Simulation summary

With r²SCAN with HSE06 band edges, we obtain for the Rh2Si/InAs(001) interface (remark: this method failed a lab check: a barrier's change between two contacts on one III–V crystal; this method failed a lab check: a barrier's change between two nitrides or other such compounds on Si or Ge) a Schottky barrier Φn of -0.265 eV and a Schottky barrier Φp of 0.514 eV.

With r²SCAN+rVV10, we obtain for the 2D heterostructure MoTe2/MoS2 an interlayer binding energy of 17.5 meV/Å^2, an interface spacing of 3.63 Å and an interface dipole barrier of -0.109 eV.

With r²SCAN+rVV10, we obtain for monoclinic Y2SiO5(20-1) covered by monoclinic NbAs2(10-1) a minimum interfacial distance of 2.29 Å and a potential step due to the interface dipole of 0.654 eV.

Calculations on a CrB-type NiB(111) contact on tetragonal SnO2(100), fit 2 with r²SCAN+rVV10 with HSE06 band edges (remark: this method failed a lab check: a barrier's change between two metals on one substrate) yield a Schottky barrier Φn of -0.120 eV and a Schottky barrier Φp of 2.97 eV.